DFT results

1. amorphous Al2O3 with 7.2 OH per nm², reaction [C4H12NSi]* + Ru(tmm)(CO)3 → [C4H12NSi]Ru(tmm)(CO)2* + CO (Ru(tmm)(CO)3 = tricarbonyl(trimethylenemethane)ruthenium) at a full inhibitor layer of bis(dimethylamino)dimethylsilane (bound by SiMe2(NMe2)2 + H* → SiC4H12N* + C2H7N; 1.8 per nm²), 1.11 nm² cell: r2SCAN+rVV10 (remark: not checked against measurements; one patch of a glass that a learned potential made; the slab has a lower form) reaction energy (from the separated reactants to the adsorbed products) 0.96 eV, reaction energy (from the separated reactants to the separated products) 0.96 eV
2. the reaction Hf(N(CH3)2)3(NH2)* → Hf(N(CH3)2)2(NH2)* + N(CH3)2* on Hf/N-terminated HfN(100): r2SCAN+rVV10//rev-vdW-DF2 (remark: this method puts whole depositions too far uphill; the program warned about an electronic state) reaction energy (each species adsorbed separately) 0.58 eV
3. Cu(111) (clean surface), reaction TiBr4 → TiBr3* + Br*, 0.88 nm² supercell: RPBE//r2SCAN+rVV10 (remark: not checked against measurements) reaction energy (from the separated reactants to the adsorbed products) 0.39 eV
4. the reaction RuCp2* + O* → Ru(Cp)* + cyclo[CH(O)CHCHCHCH]* on Ru(0001): rev-vdW-DF2 (remark: this method puts whole depositions too far uphill) reaction energy (each species adsorbed separately) -0.83 eV